DFT results

According to r2SCAN+rVV10, La6Bi3SbTe2 [C2/m, No. 12] has a states at the Fermi level of 0.38 per eV per atom.